According to r2SCAN+U, monoclinic Fe4Ti2O9 (Cc) has a ΔHf of -2.3 eV atom⁻¹.

At the DFT (r2SCAN) level, cubic ScPdGa3 (Pm-3m) shows a ΔHf of -0.6 eV atom⁻¹.